First-principles data

Compound  Space group  Theory  ε″ (interband, 0.5 eV)  ε″ (interband, 0.75 eV)  ε″ (interband, 1 eV)  ε″ (interband, 1.25 eV)  ε″ (interband, 1.5 eV)  ε″ (interband, 2 eV)
La2Zn6Ge3  P-62m  r²SCAN  10  23  25  28  30  37
VNiZn₂  P4/mmm  r²SCAN  49  29  29  29  31  23